{"compound": "gallium nitride GaN", "system": "As on the N site next to an interstitial F atom (As_N–Fᵢ), charge 0, spin 1/2, about Cs symmetry, nucleus: Ga with 3 N at 1.93 to 1.95 Å, 1 F at 2.15 Å and 1 As at 2.40 Å, 2.4 Å from the atom with the most spin", "method": "DD-PBE0 on HSE06 geometries", "remark": "this charge is never the stable one; the isotropic part lacks core polarization", "⁶⁹Ga isotropic hyperfine coupling [MHz]": 31.5, "anisotropic part (A∥ − a_iso)/2 of the ⁶⁹Ga hyperfine interaction [MHz]": 21.6}
{"compound": "beta-Ga₂O₃", "space_group": "C2/m, monoclinic", "system": "Li on the Ga site next to Ti on the Ga site (LiGa–TiGa), charge 0, spin 1/2, on the Ga site with 4 O at a mean 1.84 Å and the Ga site with 6 O at a mean 2.00 Å, about C1 symmetry, nucleus: Ga with 4 O at 1.82 to 1.89 Å, 1.89 Å from the atom with the most spin", "method": "PBEsol on HSE06 geometries", "remark": "the isotropic part lacks core polarization", "⁶⁹Ga isotropic hyperfine coupling [MHz]": -70.9, "anisotropic part (A∥ − a_iso)/2 of the ⁶⁹Ga hyperfine interaction [MHz]": 1.42}